{"formula": "Ni6Zn2C", "sg": "Fm-3m", "case": "(111) surface, 12.5 Å film", "xc": "DFT-PBEsol", "workfunction [eV]": 5.28}